First-principles data

When Au-197 Mossbauer data on Ba6CuAu intermetallic (space group P-31c, no. 163) is calculated with r2SCAN meta-GGA, the field gradient's asymmetry (Au) is 0.00. When barium yttrium gold silicide (BaYAuSi3) (space group Fmmm, no. 69) is calculated with r2SCAN meta-GGA, the field gradient's asymmetry (Y) is 0.48.